Hg2SSe (P3m1), (11-20) surface, 4.3 Å film by PBE+D3(BJ) (remark: doubtful: it includes the strain energy of another functional's geometry) -> specific surface energy 0.3 J/m2
Co4Ru3 (100) (C2/m), 4.1-Å-thick slab by r²SCAN (remark: doubtful: it includes the strain energy of another functional's geometry) -> specific surface energy 2.9 J/m2
bcc In (111), 9.9-Å-thick slab by PET-OMAD-S (machine-learned potential) -> specific surface energy 0.4 J/m2 [measured: In (I4/mmm): mean surface energy = 0.63 J/m² (generally measured just below the melting point)]
Nb6AsP5 (010) (Imm2), 10.0-Å-thick slab by PBEsol -> specific surface energy 2.9 J/m2
Ag2SrAs2 (100) (P4/nmm), 6.6-Å-thick slab by PET-OMat-S (machine-learned potential) -> specific surface energy 0.6 J/m2
CsCl-type RuSc (110), 11.2-Å-thick slab by PBE (remark: doubtful: it includes the strain energy of another functional's geometry) -> specific surface energy 1.8 J/m2
Al4GaP5 (11-20) (R3m), 7.7-Å-thick slab by PBEsol -> specific surface energy 1.0 J/m2
L10 NiFe (110) (P4/mmm), 7.0-Å-thick slab by PET-OMat-S (machine-learned potential) -> specific surface energy 2.5 J/m2